{"formula": "Ga2SiSe", "sg": "I-42d", "case": "+1.5% shear strain between [100] and [001]", "xc": "HSE06 hybrid DFT", "strong optical absorption onset E_onset at 10 μm⁻¹ [eV]": 2.529, "589 nm reflectivity [%]": 33.46, "refractive index n (λ = 589 nm)": 3.738, "k (589 nm)": 0.152, "refractive index n (λ = 193 nm)": 1.790, "k (193 nm)": 2.672}
{"formula": "Sc₇Ni₂Te₂", "sg": "Imm2", "xc": "optPBE-vdW", "density of electronic states g(E) within roughly 0.4 eV on either side of the Fermi level [states/eV per atom]": 0.960}